Simulation summary

Formula  Case  Functional  Remark  Cl-Cl distance at the transition state (a bond that the reaction breaks) [Å]
bare β-Ga2O3(010)  etch step Cl2(g) → Cl (on 1 O) + Cl (on 2 Ga), with the surface's O-Ga formed (Cl2 breaking its Cl-Cl bond), 1.37 nm² cell  r²SCAN+rVV10  the surface is metastable, as it has a lower form  2.24